Relaxed structures from a DFT study of Ag on Si's site at the 90° Shockley partial in Si (Fd-3m)

They can include metastable forms and reference structures, such as a clean host or a free molecule. Learned potentials proposed many of the starting structures, and made any amorphous part.

The defect in the dipole's cell (AgSi575, net moment 1 μB), relaxed in r2SCAN:
576
Lattice="18.8602 -18.9094 0.0129 21.0645 18.9094 -0.0214 0 0 15.3992" pbc="T T T"
Si 19.636 -16.153 0.034
Si 21.825 -15.355 0.028
Si 15.071 -12.989 0.027
Si 21.731 -13.001 0.017
Si 17.293 -12.2 0.024
Si 23.915 -12.179 0.009
Si 10.554 -9.856 0.023
Si 17.261 -9.834 0.015
Si 19.486 -9.053 0.009
Si 12.79 -9.043 0.004
Si 19.516 -6.692 0.004
Si 8.258 -5.882 0.017
Si 15.073 -5.889 0.004
Si 34.739 -3.564 0.045
Si 8.182 -3.51 0.005
Si 15.171 -3.524 0
Si 30.456 -2.869 0.022
Si 3.67 -2.76 0.032
Si 17.754 -0.401 0.004
Si 34.006 2.741 0.038
Si 7.342 2.789 0.004
Si 20.274 2.751 -0.004
Si 13.75 2.897 0.009
Si 22.528 3.54 -0.005
Si 15.959 3.611 -0.002
Si 36.225 3.554 0.021
Si 29.39 5.8 0.034
Si 16.017 5.947 0
Si 22.627 5.9 -0.003
Si 18.227 6.718 -0.004
Si 24.874 6.671 0.002
Si 31.622 6.656 0.013
Si 24.897 9.04 0.004
Si 18.243 9.066 0.005
Si 13.838 9.839 0.013
Si 27.133 9.823 0.019
Si 20.453 9.854 0
Si 13.801 12.178 0.041
Si 20.411 12.21 0.006
Si 27.103 12.2 0.009
Si 15.982 12.993 0.018
Si 22.623 12.994 0.004
Si 22.524 15.353 0.01
Si 18.055 16.153 0.026
Si 3.341 -0.401 0.096
Si 36.56 -0.403 0.072
Si 1.073 0.395 0.054
Si 7.63 0.427 0.079
Si 34.277 0.374 0.094
Si 29.405 3.386 0.06
Si 13.355 0.615 0.257
Ag 29.837 -0.457 0.357
Si 11.14 0.617 1.252
Si 11.72 -3.421 1.807
Si 27.777 -0.604 1.798
Si 23.364 0.383 1.836
Si 10.583 2.868 1.756
Si 18.421 -12.988 1.948
Si 25.023 -12.963 1.921
Si 20.627 -12.204 1.94
Si 13.912 -9.829 1.939
Si 20.589 -9.85 1.932
Si 27.183 -9.824 1.896
Si 22.795 -9.06 1.928
Si 29.402 -9.099 1.914
Si 16.147 -9.041 1.944
Si 29.384 -6.78 1.912
Si 16.175 -6.67 1.941
Si 22.817 -6.715 1.92
Si 9.435 -6.633 1.937
Si 25.029 -5.954 1.906
Si 18.421 -5.897 1.932
Si 11.688 -5.819 1.873
Si 25.106 -3.614 1.9
Si 18.526 -3.534 1.931
Si 27.32 -2.897 1.903
Si 14.059 -2.696 1.904
Si 20.779 -2.748 1.914
Si 21.078 -0.399 1.897
Si 16.755 0.406 1.95
Si 37.69 0.411 1.948
Si 23.649 2.734 1.902
Si 4.075 2.758 1.942
Si 16.975 2.761 1.926
Si 25.948 3.476 1.895
Si 6.227 3.604 1.908
Si 19.202 3.551 1.921
Si 12.716 3.732 1.914
Si 19.301 5.907 1.921
Si 26.007 5.856 1.912
Si 32.768 5.88 1.943
Si 12.737 6.039 1.921
Si 14.949 6.749 1.924
Si 21.527 6.698 1.92
Si 8.342 6.763 1.856
Si 28.276 9.021 1.941
Si 14.946 9.079 1.932
Si 21.555 9.059 1.925
Si 23.782 9.843 1.926
Si 17.144 9.863 1.926
Si 17.098 12.209 1.932
Si 23.751 12.209 1.931
Si 19.294 12.998 1.93
Si 25.976 13.006 1.933
Si 19.189 15.35 1.933
Si 21.38 16.145 1.931
Si 21.064 18.504 1.944
Si 16.321 -16.137 1.965
Si 18.523 -15.344 1.96
Si 13.934 -12.209 1.955
Si 9.435 -9.037 1.951
Si 31.552 -5.942 1.971
Si 31.478 -3.588 2.001
Si 4.828 -3.536 1.959
Si 33.633 -2.764 1.976
Si 7.052 -2.707 1.963
Si 14.536 -0.369 2.003
Si 33.112 -0.443 2.021
Si 4.473 0.412 2.014
Si 30.584 2.661 2.038
Si 32.833 3.501 1.966
Si 28.269 6.617 1.958
Si 6.788 -0.341 2.114
Si 30.749 0.324 2.492
Si 11.236 -0.34 3.463
Si 26.685 0.336 3.669
Si 9.471 3.681 3.692
Si 23.888 -9.856 3.85
Si 26.088 -9.077 3.83
Si 26.09 -6.75 3.836
Si 12.794 -6.621 3.83
Si 28.307 -6.051 3.843
Si 21.75 -5.902 3.844
Si 28.322 -3.747 3.838
Si 21.858 -3.545 3.835
Si 24.091 -2.765 3.819
Si 10.657 -2.646 3.755
Si 24.411 -0.419 3.756
Si 20.013 0.399 3.849
Si 34.363 0.399 3.832
Si 27.056 2.678 3.831
Si 13.691 2.785 3.819
Si 20.287 2.752 3.839
Si 22.542 3.537 3.825
Si 15.907 3.56 3.845
Si 15.994 5.913 3.846
Si 22.638 5.902 3.836
Si 9.452 6.005 3.757
Si 18.209 6.697 3.843
Si 24.888 6.675 3.833
Si 11.645 6.772 3.842
Si 18.232 9.049 3.844
Si 11.636 9.092 3.845
Si 24.915 9.054 3.844
Si 20.443 9.842 3.849
Si 19.646 -16.145 3.885
Si 21.833 -15.344 3.879
Si 15.086 -12.984 3.878
Si 21.734 -12.994 3.866
Si 17.305 -12.197 3.875
Si 23.926 -12.198 3.857
Si 10.552 -9.856 3.876
Si 17.271 -9.834 3.865
Si 19.494 -9.052 3.858
Si 12.782 -9.019 3.856
Si 19.525 -6.692 3.852
Si 15.057 -5.862 3.863
Si 8.32 -5.801 3.87
Si 34.768 -3.57 3.876
Si 15.13 -3.486 3.865
Si 8.307 -3.386 3.86
Si 3.646 -2.767 3.875
Si 17.426 -2.736 3.856
Si 3.325 -0.407 3.884
Si 17.737 -0.388 3.907
Si 36.627 -0.399 3.859
Si 1.089 0.404 3.868
Si 13.435 0.428 3.895
Si 34.033 2.755 3.882
Si 7.297 2.891 3.858
Si 36.246 3.564 3.872
Si 29.385 5.799 3.903
Si 31.623 6.654 3.872
Si 13.843 9.849 3.851
Si 27.154 9.856 3.855
Si 13.812 12.183 3.866
Si 20.404 12.199 3.852
Si 27.145 12.25 3.852
Si 15.996 12.99 3.856
Si 22.613 12.986 3.853
Si 22.508 15.343 3.854
Si 18.081 16.153 3.856
Si 30.449 -2.863 4.002
Si 29.394 3.384 3.954
Si 7.7 0.6 4.13
Si 30.011 -0.609 4.584
Si 9.906 0.605 5.126
Si 27.757 -0.601 5.498
Si 10.449 2.849 5.625
Si 27.194 -9.835 5.75
Si 11.708 -3.428 5.741
Si 27.318 -2.883 5.741
Si 23.364 0.392 5.703
Si 25.913 3.503 5.74
Si 12.663 3.584 5.746
Si 8.358 6.742 5.708
Si 16.32 -16.142 5.822
Si 18.524 -15.348 5.815
Si 18.423 -12.989 5.803
Si 25.024 -12.948 5.795
Si 13.95 -12.194 5.801
Si 20.63 -12.202 5.794
Si 13.919 -9.82 5.781
Si 20.592 -9.846 5.786
Si 22.799 -9.056 5.774
Si 29.4 -9.072 5.783
Si 9.431 -9.039 5.799
Si 16.154 -9.039 5.787
Si 29.398 -6.751 5.788
Si 16.182 -6.673 5.778
Si 22.821 -6.708 5.77
Si 9.431 -6.639 5.794
Si 31.599 -5.994 5.826
Si 18.427 -5.899 5.774
Si 25.033 -5.938 5.759
Si 11.68 -5.825 5.768
Si 4.811 -3.553 5.79
Si 25.104 -3.599 5.754
Si 18.536 -3.54 5.767
Si 33.703 -2.779 5.811
Si 7.021 -2.709 5.777
Si 14.019 -2.69 5.813
Si 20.788 -2.746 5.758
Si 21.104 -0.399 5.751
Si 33.47 -0.41 5.811
Si 4.31 0.405 5.837
Si 16.6 0.413 5.831
Si 37.728 0.409 5.777
Si 23.631 2.744 5.75
Si 4.079 2.77 5.792
Si 16.963 2.756 5.771
Si 19.199 3.544 5.761
Si 32.876 3.526 5.822
Si 6.237 3.626 5.803
Si 12.706 5.928 5.751
Si 19.299 5.904 5.765
Si 25.99 5.876 5.761
Si 32.794 5.897 5.796
Si 14.914 6.709 5.766
Si 21.53 6.688 5.762
Si 28.245 6.651 5.795
Si 21.555 9.05 5.77
Si 28.264 9.042 5.784
Si 14.929 9.053 5.773
Si 17.137 9.832 5.768
Si 23.782 9.83 5.77
Si 17.104 12.177 5.767
Si 23.746 12.197 5.774
Si 19.296 12.991 5.777
Si 25.967 12.991 5.775
Si 19.198 15.347 5.78
Si 21.391 16.146 5.782
Si 21.118 18.512 5.785
Si 31.577 -3.672 5.87
Si 6.521 -0.374 5.891
Si 14.275 -0.33 5.939
Si 30.663 2.671 5.902
Si 31.29 0.372 6.24
Si 9.809 -0.373 7.314
Si 26.774 0.335 7.493
Si 10.404 -2.68 7.6
Si 24.459 -0.411 7.603
Si 27.038 2.692 7.65
Si 9.466 3.67 7.585
Si 9.443 5.992 7.634
Si 19.649 -16.148 7.74
Si 21.835 -15.348 7.731
Si 15.078 -12.989 7.732
Si 21.741 -12.99 7.719
Si 17.298 -12.196 7.728
Si 23.926 -12.163 7.711
Si 10.55 -9.857 7.726
Si 17.264 -9.832 7.717
Si 23.899 -9.821 7.702
Si 12.786 -9.044 7.706
Si 19.489 -9.048 7.71
Si 26.106 -9.042 7.673
Si 12.814 -6.66 7.679
Si 19.519 -6.688 7.704
Si 26.126 -6.702 7.683
Si 8.254 -5.881 7.717
Si 15.07 -5.889 7.704
Si 21.746 -5.899 7.694
Si 28.338 -5.936 7.702
Si 28.387 -3.59 7.705
Si 34.804 -3.63 7.706
Si 8.178 -3.508 7.706
Si 15.17 -3.523 7.698
Si 21.854 -3.54 7.688
Si 3.67 -2.762 7.732
Si 24.089 -2.752 7.673
Si 17.444 -2.749 7.691
Si 17.759 -0.4 7.693
Si 36.735 -0.407 7.724
Si 20.005 0.401 7.661
Si 34.53 0.376 7.713
Si 34.029 2.713 7.75
Si 7.34 2.787 7.704
Si 20.275 2.752 7.687
Si 13.752 2.895 7.707
Si 29.343 3.439 7.737
Si 22.53 3.538 7.679
Si 15.961 3.613 7.693
Si 36.236 3.557 7.733
Si 29.368 5.834 7.718
Si 22.626 5.898 7.69
Si 16.018 5.95 7.692
Si 11.648 6.734 7.672
Si 18.229 6.718 7.692
Si 24.874 6.667 7.691
Si 31.613 6.653 7.714
Si 24.895 9.037 7.699
Si 11.645 9.054 7.676
Si 18.244 9.066 7.697
Si 13.849 9.822 7.708
Si 20.455 9.85 7.697
Si 27.13 9.823 7.712
Si 13.826 12.153 7.736
Si 20.413 12.206 7.703
Si 27.099 12.201 7.706
Si 16.016 12.945 7.696
Si 22.625 12.991 7.703
Si 22.525 15.35 7.708
Si 18.1 16.136 7.712
Si 30.599 -2.854 7.831
Si 3.349 -0.401 7.804
Si 1.089 0.398 7.77
Si 7.622 0.425 7.781
Si 13.357 0.613 7.955
Si 31.16 -0.624 8.382
Si 11.142 0.614 8.951
Si 11.719 -3.42 9.507
Si 33.331 -0.608 9.454
Si 27.59 -0.434 9.531
Si 23.323 0.391 9.531
Si 10.585 2.864 9.455
Si 18.424 -12.988 9.65
Si 25.024 -12.965 9.621
Si 20.631 -12.199 9.641
Si 13.893 -9.858 9.637
Si 20.595 -9.842 9.631
Si 27.184 -9.829 9.593
Si 16.132 -9.059 9.642
Si 29.402 -9.107 9.609
Si 22.803 -9.045 9.626
Si 29.395 -6.79 9.609
Si 16.165 -6.682 9.639
Si 22.828 -6.695 9.618
Si 9.433 -6.632 9.637
Si 18.411 -5.903 9.629
Si 25.043 -5.915 9.605
Si 11.686 -5.819 9.573
Si 25.132 -3.563 9.6
Si 18.516 -3.539 9.627
Si 27.346 -2.793 9.622
Si 14.059 -2.695 9.603
Si 20.767 -2.748 9.608
Si 21.053 -0.397 9.59
Si 16.765 0.408 9.645
Si 23.628 2.739 9.6
Si 4.076 2.757 9.646
Si 16.979 2.764 9.623
Si 25.92 3.488 9.597
Si 6.228 3.602 9.609
Si 19.208 3.551 9.62
Si 12.719 3.727 9.612
Si 32.723 5.804 9.636
Si 19.302 5.909 9.621
Si 25.994 5.865 9.612
Si 12.741 6.032 9.618
Si 14.954 6.739 9.622
Si 21.531 6.694 9.62
Si 8.342 6.759 9.554
Si 28.267 9.031 9.639
Si 14.954 9.066 9.631
Si 21.554 9.056 9.627
Si 23.783 9.837 9.627
Si 17.152 9.852 9.628
Si 17.11 12.195 9.636
Si 23.748 12.205 9.633
Si 19.303 12.99 9.633
Si 25.973 13.002 9.635
Si 19.2 15.34 9.639
Si 21.387 16.142 9.636
Si 16.328 -16.145 9.67
Si 18.528 -15.345 9.663
Si 13.898 -12.251 9.652
Si 9.431 -9.036 9.651
Si 31.588 -6.03 9.696
Si 4.823 -3.54 9.662
Si 33.743 -2.901 9.652
Si 7.048 -2.708 9.665
Si 14.542 -0.368 9.7
Si 4.465 0.409 9.728
Si 37.705 0.403 9.677
Si 30.382 2.653 9.72
Si 32.735 3.388 9.653
Si 28.253 6.633 9.655
Si 21.075 18.501 9.664
Si 31.574 -3.711 9.75
Si 6.782 -0.343 9.82
Si 29.774 0.351 9.943
Si 11.241 -0.34 11.161
Si 26.503 0.366 11.431
Si 9.472 3.676 11.391
Si 23.884 -9.86 11.546
Si 26.082 -9.083 11.524
Si 26.08 -6.757 11.527
Si 19.514 -6.701 11.548
Si 12.792 -6.627 11.528
Si 28.294 -6.06 11.524
Si 21.736 -5.908 11.54
Si 28.315 -3.755 11.52
Si 21.837 -3.552 11.529
Si 24.059 -2.764 11.516
Si 10.658 -2.645 11.455
Si 24.291 -0.409 11.491
Si 36.536 -0.416 11.542
Si 34.222 0.331 11.486
Si 13.694 2.785 11.52
Si 20.286 2.752 11.545
Si 22.542 3.536 11.537
Si 15.911 3.559 11.547
Si 15.997 5.912 11.55
Si 22.638 5.901 11.542
Si 9.452 5.999 11.455
Si 18.211 6.698 11.548
Si 24.888 6.672 11.544
Si 11.645 6.762 11.538
Si 11.639 9.079 11.538
Si 24.914 9.051 11.549
Si 19.644 -16.151 11.589
Si 21.83 -15.348 11.581
Si 15.062 -13.011 11.572
Si 21.731 -12.998 11.566
Si 17.286 -12.214 11.57
Si 23.923 -12.202 11.555
Si 10.547 -9.867 11.57
Si 17.259 -9.849 11.562
Si 19.483 -9.062 11.555
Si 12.776 -9.027 11.553
Si 15.053 -5.865 11.562
Si 8.319 -5.802 11.571
Si 34.797 -3.609 11.609
Si 15.129 -3.488 11.564
Si 8.306 -3.387 11.56
Si 3.642 -2.77 11.581
Si 17.423 -2.737 11.555
Si 3.31 -0.411 11.601
Si 17.736 -0.387 11.61
Si 1.066 0.396 11.6
Si 13.441 0.428 11.594
Si 20.011 0.399 11.558
Si 26.99 2.692 11.556
Si 33.982 2.702 11.557
Si 7.298 2.887 11.558
Si 36.206 3.531 11.558
Si 29.356 5.822 11.609
Si 31.607 6.638 11.564
Si 18.231 9.052 11.556
Si 13.854 9.81 11.563
Si 20.443 9.842 11.554
Si 27.153 9.852 11.562
Si 13.833 12.131 11.591
Si 20.401 12.199 11.563
Si 27.144 12.247 11.555
Si 16.007 12.959 11.572
Si 22.611 12.984 11.558
Si 22.502 15.342 11.564
Si 18.089 16.148 11.564
Si 30.446 -2.887 11.653
Si 29.319 3.427 11.665
Si 7.704 0.598 11.83
Si 29.882 -0.631 12.087
Si 9.911 0.605 12.825
Si 27.7 -0.649 13.147
Si 10.45 2.85 13.325
Si 27.187 -9.844 13.443
Si 25.009 -5.961 13.448
Si 25.064 -3.626 13.439
Si 11.71 -3.429 13.44
Si 27.268 -2.928 13.418
Si 12.664 3.584 13.447
Si 8.355 6.735 13.404
Si 16.291 -16.155 13.511
Si 18.501 -15.362 13.508
Si 18.408 -13.002 13.498
Si 25.02 -12.953 13.492
Si 13.935 -12.209 13.494
Si 20.617 -12.215 13.491
Si 20.58 -9.859 13.482
Si 13.912 -9.831 13.476
Si 22.786 -9.071 13.47
Si 29.396 -9.089 13.47
Si 9.431 -9.043 13.496
Si 16.148 -9.047 13.484
Si 29.384 -6.772 13.467
Si 16.178 -6.679 13.476
Si 22.802 -6.725 13.464
Si 9.433 -6.642 13.491
Si 31.581 -6.01 13.513
Si 18.422 -5.904 13.473
Si 11.681 -5.826 13.466
Si 31.533 -3.684 13.544
Si 4.812 -3.555 13.492
Si 18.531 -3.544 13.468
Si 20.781 -2.751 13.462
Si 33.661 -2.792 13.506
Si 7.022 -2.71 13.478
Si 14.02 -2.69 13.514
Si 21.082 -0.403 13.478
Si 33.325 -0.44 13.516
Si 4.315 0.404 13.539
Si 16.602 0.412 13.536
Si 23.329 0.395 13.455
Si 37.6 0.385 13.502
Si 23.626 2.745 13.474
Si 4.078 2.767 13.492
Si 16.964 2.755 13.475
Si 19.2 3.543 13.467
Si 25.909 3.504 13.485
Si 32.842 3.502 13.5
Si 6.236 3.622 13.502
Si 12.706 5.929 13.453
Si 19.3 5.903 13.471
Si 25.99 5.876 13.481
Si 32.777 5.878 13.487
Si 28.246 6.647 13.52
Si 14.917 6.702 13.475
Si 21.53 6.688 13.468
Si 14.932 9.043 13.492
Si 21.555 9.05 13.475
Si 28.265 9.038 13.495
Si 17.134 9.839 13.484
Si 23.782 9.83 13.475
Si 17.094 12.188 13.5
Si 23.746 12.197 13.477
Si 19.286 12.998 13.488
Si 25.968 12.99 13.479
Si 19.183 15.357 13.5
Si 21.378 16.147 13.493
Si 21.038 18.506 13.502
Si 6.525 -0.376 13.592
Si 14.276 -0.33 13.641
Si 30.623 2.642 13.551
Si 31.117 0.304 13.78
Si 9.814 -0.373 15.012
Si 26.846 0.285 15.212
Si 10.407 -2.68 15.299
Si 24.49 -0.437 15.317
Si 9.467 3.674 15.284
Si 9.442 5.996 15.334
Si 23.88 -9.843 15.399
Si 26.086 -9.077 15.369
Si 12.816 -6.659 15.377
Si 26.084 -6.749 15.373
Si 28.294 -6.024 15.384
Si 21.743 -5.908 15.394
Si 28.313 -3.707 15.362
Si 21.849 -3.548 15.389
Si 17.447 -2.75 15.395
Si 24.085 -2.773 15.373
Si 19.998 0.4 15.382
Si 27.083 2.655 15.369
Si 11.647 6.739 15.372
Si 11.639 9.061 15.376
